formula & space group & case & method & calculated electronic band gap [eV] \\
\hline
RaCrS2 & P4/nmm & no spin & v2-sregTM & 0.00 \\